{"formula": "Cu2GeO4", "sg": "I41/amd", "case": "temperature: 300", "xc": "Boltzmann equation in PET-OMat, on a structure that the potential relaxed and DFT didn't", "κC/(κP + κC) at room temperature (phonon BTE, ML potential) [%]": 4.00, "proportion of heat-carrying phonon scattering due to 4-phonon interactions at room temperature (Peierls-Boltzmann equation, machine-learning force field) [%]": 7.0, "Λ50 at room temperature (phonon BTE, MLIP) [nm]": 43.4, "lattice thermal conductivity along the a axis at room temperature from the Boltzmann transport equation with a machine learning interatomic potential [W/m·K]": 18.79, "MLIP-based phonon thermal conductivity in the b direction at room temperature from Boltzmann transport theory [W/m·K]": 18.79, "c-axis lattice thermal conductivity at room temperature from the Boltzmann transport equation with a machine-learned potential [W/m·K]": 3.56}